| Crystal | System | Theory | Remark | Result |
|---|---|---|---|---|
| bare W(110) slab | reaction Hf(NMe2)4 → Hf(NMe2)3* + NMe2* (Hf(NMe2)4 = tetrakis(dimethylamido)hafnium) at a full inhibitor layer of acetone (bound by acetone → C3H5O* + ½ H2; 4.7 per nm²), slab cell with a surface area of 1.48 nm² | optB88-vdW//r²SCAN+rVV10 | not checked against measurements; a structure isn't fully relaxed; from a constrained structure, not a true saddle | apparent activation energy relative to the separated reactants 2.65 eV; activation barrier from the adsorbed state 3.61 eV; shift of the transition-state energy by the inhibitor, inhibited less uninhibited surface, each at its best site 5.61 eV |
| non-crystalline HfO2 with 6.7 surface OH groups per square nanometer | reaction [CHO2]* + Hf(NMe2)4 → NMe2* + [CHO2]Hf(NMe2)3* (Hf(NMe2)4 = tetrakis(dimethylamido)hafnium) at a full inhibitor layer of HCOOH (bound by HCOOH + OH* → CHO2* + H2O; 6.7 per nm²), less one molecule per cell,, slab cell with a surface area of 1.19 nm² | optB88-vdW//r²SCAN+rVV10 | not checked against measurements; from a constrained structure, not a true saddle; one patch of a glass that a learned potential made | apparent activation energy relative to the separated reactants -1.30 eV |
| bare Ru(0001) | reaction [C6H5S]* + Ru(tmm)(CO)3 → [C6H5S]Ru(tmm)(CO)2* + CO (Ru(tmm)(CO)3 = tricarbonyl(trimethylenemethane)ruthenium) at a full inhibitor layer of benzenethiol (bound by PhSH → C6H5S* + ½ H2; 1.9 per nm²), 1.57 nm² cell | rev-vdW-DF2//r²SCAN+rVV10 | not checked against measurements; from a constrained structure, not a true saddle | apparent activation energy relative to the separated reactants 0.63 eV; activation barrier from the adsorbed state 1.14 eV |
| bare Cu(111) slab | reaction Ta(NtBu)(NMe2)3 → Ta(NtBu)(NMe2)2* + NMe2* (Ta(NtBu)(NMe2)3 = (tert-butylimido)tris(dimethylamido)tantalum) at a full inhibitor layer of aniline (bound by aniline → C6H6N* + ½ H2; 5.4 per nm²), less one molecule per cell,, slab cell with a surface area of 1.48 nm² | r²SCAN+rVV10 | not checked against measurements; a surface atom is drawn up, over an unknown barrier; from a constrained structure, not a true saddle; the inhibitors move aside, over an unknown barrier | apparent activation energy relative to the separated reactants 2.46 eV; activation barrier from the adsorbed state 3.17 eV; shift of the transition-state energy by the inhibitor, inhibited less uninhibited surface, each at its best site 3.85 eV |
| bare TiN(100) | reaction Ru(cymene)(chd) → Ru(chd)* + cymene* (Ru(cymene)(chd) = (1,3-cyclohexadiene)(p-cymene)ruthenium) at a full inhibitor layer of butanethiol (bound by BuSH → C4H9S* + ½ H2; 5.6 per nm²), less one molecule per cell,, 1.78 nm² cell | optB88-vdW//r²SCAN+rVV10 | not checked against measurements; a surface atom is drawn up, over an unknown barrier; from a constrained structure, not a true saddle; its electronic state is in doubt; the reference layer relaxed to a lower form | apparent activation energy relative to the separated reactants 5.98 eV; activation barrier from the adsorbed state 6.92 eV; shift of the transition-state energy by the inhibitor, inhibited less uninhibited surface, each at its best site 6.36 eV |